| formula | symmetry | case | method | result |
|---|---|---|---|---|
| KAlS2 | C2/c | - | PET-OMat-S (machine-learned potential) | E_form -1.3 eV per atom |
| PrRu2P2 | I4/mmm | Y_Pr center, 1-in-5 replacement | N12 | density of states N(E) averaged over approximately EF ± 0.4 eV 0.836 states/eV per atom; spin polarization near EF 49.40 %; total spin moment ms of the cell 8.796 μB; highest spin magnetic moment among all atomic sites 2.041 μB |